{"compound": "OsBe2", "space_group": "P-62m", "system": "no spin", "method": "GGA-PBE", "D_calc [g/cc]": 10.52, "cohesion energy [eV per atom]": 5.20, "electronic density of states at the Fermi level N(EF) [per eV per atom]": 0.39}
{"compound": "LiBaBi", "space_group": "P63/mmc", "method": "GGA-PBE", "D_calc [g/cc]": 5.79, "cohesion energy [eV per atom]": 2.87}
{"compound": "Mn2PtReF12", "space_group": "R-3", "method": "r2SCAN+U", "D_calc [g/cc]": 5.50, "decomposition energy ΔEd (compound minus competing phases) [meV per atom]": 59}
{"compound": "Ba1 P2 Ru2", "space_group": "I4/mmm, #139", "method": "GGA-PBE", "D_calc [g/cc]": 6.64, "decomposition energy ΔEd (compound minus competing phases) [meV per atom]": -289, "cohesion energy [eV per atom]": 5.43, "electronic density of states at the Fermi level N(EF) [per eV per atom]": 0.34}
{"compound": "TlYO2Cl2", "space_group": "Pmmn", "method": "r²SCAN", "D_calc [g/cc]": 5.43, "decomposition energy ΔEd (compound minus competing phases) [meV per atom]": 36, "cohesion energy [eV per atom]": 4.52}
{"compound": "NaNbO3", "space_group": "P2/m", "experiment": "NaNbO3 (orthorhombic, Pbcm): density 4.55 g/cm³", "method": "GGA-PBE", "D_calc [g/cc]": 4.12, "decomposition energy ΔEd (compound minus competing phases) [meV per atom]": 81, "cohesion energy [eV per atom]": 5.92}
{"compound": "Ag2 Hg1 S4 Sn1", "space_group": "Pc, #7", "experiment": "Ag2 Hg1 S4 Sn1 (orthorhombic): density 5.774 g/cm³ (calculated from lattice parameters, X-ray)", "method": "r2SCAN+rVV10", "D_calc [g/cc]": 5.66, "decomposition energy ΔEd (compound minus competing phases) [meV per atom]": 16, "cohesion energy [eV per atom]": 3.15}
{"compound": "B1 Ho1 Ir3", "space_group": "Pm-3m, #221", "method": "GGA-PBE", "D_calc [g/cc]": 16.71, "decomposition energy ΔEd (compound minus competing phases) [meV per atom]": 16, "electronic density of states at the Fermi level N(EF) [per eV per atom]": 0.50}
{"compound": "Al1 Co1 Ni1 Si1", "space_group": "P21, #4", "method": "r²SCAN", "D_calc [g/cc]": 6.40, "decomposition energy ΔEd (compound minus competing phases) [meV per atom]": 32, "cohesion energy [eV per atom]": 4.95, "electronic density of states at the Fermi level N(EF) [per eV per atom]": 0.19}
{"compound": "Al1 B6 Si1", "space_group": "Cmmm, #65", "method": "GGA-PBE", "D_calc [g/cc]": 2.32, "decomposition energy ΔEd (compound minus competing phases) [meV per atom]": 127, "cohesion energy [eV per atom]": 5.60, "electronic density of states at the Fermi level N(EF) [per eV per atom]": 0.10}
{"compound": "Mn5FeIr3Pt", "space_group": "I41md", "method": "r²SCAN", "D_calc [g/cc]": 13.39, "decomposition energy ΔEd (compound minus competing phases) [meV per atom]": 66, "cohesion energy [eV per atom]": 5.18, "electronic density of states at the Fermi level N(EF) [per eV per atom]": 0.50}
{"compound": "Hf2 N2 S1", "space_group": "P-3m1, #164", "method": "r²SCAN", "D_calc [g/cc]": 9.73, "cohesion energy [eV per atom]": 7.03}